GFN1-xTB (tight binding) predicts that alpha-Sn (space group Fd-3m) (+1.5% biaxial strain in the (001) plane, other dimensions held) has a lowest optical phonon at the zone centre (negative if imaginary) of 205.8 cm⁻¹.
DFT-r2SCAN predicts that trigonal Cd1 S1 Se1 Zn1 (space group P3m1, trigonal) (under an applied pressure of 6 GPa) has a lowest optical phonon at the zone centre (negative if imaginary) of 33.13 cm⁻¹.
MACE-MPA-0 (machine-learned potential) gives Cr4GaAlB4 (space group Cmmm) a lowest optical phonon at the zone centre (negative if imaginary) of 141.1 cm⁻¹.
DFT-r2SCAN gives tetragonal Al2 Ir1 Rh1 (space group P4/mmm, tetragonal) ((001) biaxial strain, ε = -1%) a lowest optical phonon at the zone centre (negative if imaginary) of 127.7 cm⁻¹.
DFT-PBEsol predicts that half-Heusler TiCoSb (space group F-43m) (-3% biaxial strain in the (111) plane, other dimensions held) has a lowest optical phonon at the zone centre (negative if imaginary) of 261.7 cm⁻¹, a mean electronic relative permittivity of 19.11 and a long-wavelength refractive index (mean over directions) of 4.371.
DFT-PBEsol predicts that NaHgP (space group P63mc) has a lowest optical phonon at the zone centre (negative if imaginary) of 19.91 cm⁻¹.
GFN1-xTB (tight binding) gives cubic C1 Sn7 (space group P-43m, cubic) (ε_biax = -4.5% in the (001) plane, all other strains zero) a lowest optical phonon at the zone centre (negative if imaginary) of -94.85 cm⁻¹.
SevenNet-0 (machine-learned potential) gives tetragonal Cu4 Ga4 Ni1 Pt1 (space group P4mm, tetragonal) a lowest optical phonon at the zone centre (negative if imaginary) of 29.65 cm⁻¹.